Simulation summary

| compound | space group | case | method | half the trace of the surface stress tensor (tensile positive) [N/m] |
|---|---|---|---|---|
| Ca4GeSe5 | I4 | (130) surface, ending in Ca4GeSe5 over Ca4GeSe5 | r2SCAN+rVV10 | 0.8 |
| Na2H4Te2O7 | #2 | (101) facet, TeO termination above O | DFT (r2SCAN) | -0.2 |